When 4H-SiC(000-1), with one H on each top C atom, after adsorbing 1.0 HF per nm² (0.98 nm² cell) is calculated with r2SCAN+rVV10 (remark: a rebuilt layer, which a real surface needn't reach; from a provisional projection; on the hexagonally stacked one of this polytype's two terraces), the bond-averaged H-C ICOHP for added H atoms with C coordination number 1 is -9.03 eV and the ICOBI_avg (H–C) for added H with 1 H–C bonds is 0.87.